Calculated properties

Compound	Case	Method	Remark	¹⁷O quadrupole coupling constant (C_Q) [MHz]
amorphous InGaZnO4 of low density (5.53 g/cm³)	O atom (bonded to 3 In and 1 Zn at 1.98 to 2.32 Å), defect-free, quenched sample 4	LAK on r²SCAN geometries	such values missed their lab check; a learned potential made the glass	-2.34